Compound; Space group; Case; Method; Remark; Result; measured
hexagonal W₃AgS₃; P6₃/m, hexagonal; -; PET-MAD-S 1.6 (machine-learned potential); without LO-TO splitting; highest zone-center phonon 349 cm⁻¹; -
BSc2N3; P3m1; -; LDA; -; formation energy -1.28 eV per atom; -
Al; -; -; r²SCAN; -; "density of states within about 0.2 eV of the Fermi level 0.356 states/eV per atom; mean Fermi velocity 15.29 10⁵ m/s; melting point 1076 K"; melting point = 660 °C (cubic)
hexagonal Na₆PBi; P6̄m2, hexagonal; (0001) biaxial strain, ε = +2.25%; WC; -; computed band gap 0.00 eV; -